First-principles data

| compound | space group | case | theory | DOS within ~0.4 eV of EF [states/eV per atom] |
|---|---|---|---|---|
| Rh2PtCdO6 | Cmmm, #65 | S_{O} defect (2-fold site), 1 in 24 | SCAN+rVV10 | 0.581 |